Calculated properties

When barium diazenide (BaN2) (C2/c, #15) (species: N2) is calculated with r2SCAN+rVV10, the energy to give off N2 is 1.72 eV per molecule and the mass that the first step gives off as N2 is 12.7 %.